Simulation summary

monoclinic Yb₂Te₄O₁₁ in C2/c by r2SCAN → site moments (Yb) 0.94 μB
AgIn17Ga11 in Cm by r2SCAN → electrons per atom (filled shells, Ga 4s) 1.2, band centre from the Fermi level (filled shells, Ga 4s) -5.70 eV, electrons per atom (filled shells, Ga 4p) 2.0, band centre from the Fermi level (filled shells, Ga 4p) -3.66 eV
tetragonal Ba₂Pd₄Sn₃Bi in P4̄m2 by r2SCAN → volume 25.1 Å³/atom
trigonal RaPa₂S₆ in P3̄1m by r2SCAN+rVV10 → distance to the next valence band 0.40 eV
hexagonal Na₆MnO₄ in P6₃mc by r2SCAN+U → volume 13.5 Å³/atom
orthorhombic Cs₂NaGdSb₂ in Ibam by r2SCAN+rVV10 shifted to the HSE06 gap → refractive index at long wavelengths 2.54, electronic permittivity 6.46, refractive index at 589 nm 3.41, birefringence at long wavelengths 0.161, birefringence at 589 nm 0.844, onset of direct absorption at 1 per μm 2.09 eV
tetragonal Zr₂PdPt₃Si₄ in P4̄m2 by r2SCAN (remark: metallic, and in good metals electrons carry most of the heat) → bulk over shear modulus 4.78, longitudinal sound speed 4.89 km/s, transverse sound speed 1.98 km/s, mean sound speed 2.24 km/s, Debye temperature 264 K, minimum lattice thermal conductivity 0.77 W/(m K)
triclinic C₁₄H₂₈N₂O₄ in P1̄ by r2SCAN+rVV10 → elastic constant (C11) 31.0 GPa, elastic constant (C12) 10.7 GPa, elastic constant (C13) 11.3 GPa, elastic constant (C22) 25.4 GPa, elastic constant (C23) 11.6 GPa, elastic constant (C33) 22.3 GPa
FeZr2F11 in Ibam by r2SCAN+U → distance to the next valence band of its spin 0.00 eV
orthorhombic CsRbCdH₄ in Cmcm by r2SCAN → electrons per atom (filled shells, Cs 5p) 6.0, band centre from the valence band top (filled shells, Cs 5p) -7.62 eV, electrons per atom (filled shells, Rb 4p) 6.0, band centre from the valence band top (filled shells, Rb 4p) -10.63 eV, electrons per atom (filled shells, Cd 4d) 10, band centre from the valence band top (filled shells, Cd 4d) -6.68 eV
monoclinic Ba₂LaSbO₆ in C2/m by r2SCAN shifted to the HSE06 gap → onset of direct absorption at 1 per μm 6.25 eV, calculated onset above band gap 0.44 eV, onset of direct absorption at 10 per μm 6.56 eV, direct absorption at 589 nm 0.00 per μm, efficiency of an ideal solar cell 0.5 μm thick by direct absorption 0.0 %
trigonal CaPbMnBr₆ in P3̄1c by r2SCAN+U+rVV10 → net magnetic moment 0.00 μB/atom